Simulation summary

GGA-PBEsol run on C15 PrOs₂ finished: Hubbard-I promotion energy of an f electron into empty conduction states = 2.6 eV